Pt3NiSi4 (Pm) by PBEsol -> unit-cell edge length a 5.435 Å, cell parameter along the b axis 3.544 Å, lattice constant c 5.872 Å
AuPd (R-3m) by PBE -> unit-cell edge length a 2.872 Å, lattice constant c 13.94 Å, calculated density 15.18 g/cm3, avg. NN distance r$_{NN}$ 2.854 Å, shortest interatomic distance 2.854 Å
AlAs$_2$Ga$_2$P (Imm2) by PBEsol -> unit-cell edge length a 3.958 Å, cell parameter along the b axis 11.87 Å, lattice constant c 5.590 Å, calculated density 4.392 g/cm3, avg. NN distance r$_{NN}$ 2.393 Å, shortest interatomic distance 2.362 Å
trigonal Te by PBE+D3(BJ) -> unit-cell edge length a 4.321 Å, lattice constant c 5.972 Å [experimental value: a = 4.457, c = 5.927 Å (hexagonal)]
MoSi$_6$W$_2$ (C222) by PBEsol -> unit-cell edge length a 4.572 Å, cell parameter along the b axis 7.927 Å, lattice constant c 6.588 Å, calculated density 8.793 g/cm3, avg. NN distance r$_{NN}$ 2.553 Å, shortest interatomic distance 2.547 Å
CaSb$_2$Zn$_2$ (P-3m1), Zn-site In (InZn), 1 in 12 by r2SCAN -> unit-cell edge length a 4.496 Å, lattice constant c 7.418 Å, average bond length at the dopant site (4 nearest neighbors) 2.861 Å, relative change in volume per atom 1.891 %
calcite-type manganous carbonate, Cu$_{\mathrm{Mn}}$ defect, 1/8 substitution by PBEsol -> unit-cell edge length a 4.730 Å, lattice constant c 15.26 Å, average bond length at the dopant site (6 nearest neighbors) 2.161 Å, relative change in volume per atom -1.445 %
Na2ZnGeO4 (C2/m) by PBE -> unit-cell edge length a 10.90 Å, cell parameter along the b axis 3.029 Å, lattice constant c 5.326 Å
SnSi7C8 (R3m), B substituting for C (site 7 of 8), 4.17% B by PBEsol -> unit-cell edge length a 3.143 Å, lattice constant c 62.20 Å, average bond length at the dopant site (4 nearest neighbors) 1.950 Å, relative change in volume per atom 0.738 %
As$_2$CoFe (Pmn2$_1$) by PBEsol -> unit-cell edge length a 3.408 Å, cell parameter along the b axis 5.207 Å, lattice constant c 5.814 Å, calculated density 8.516 g/cm3, avg. NN distance r$_{NN}$ 2.293 Å, shortest interatomic distance 2.289 Å
AlCu$_2$InO$_4$ (P-1), Al-site Zn (ZnAl), 1 in 4 by PBE -> unit-cell edge length a 3.156 Å, cell parameter along the b axis 5.487 Å, lattice constant c 6.038 Å, average bond length at the dopant site (6 nearest neighbors) 2.181 Å, relative change in volume per atom 1.872 %
ordered Mg$_{0.75}$Zn$_{0.25}$O (Pm-3m), Zn-site Ag (AgZn), 1 in 4 by PBEsol -> unit-cell edge length a 4.261 Å, average bond length at the dopant site (6 nearest neighbors) 2.253 Å, relative change in volume per atom 2.348 %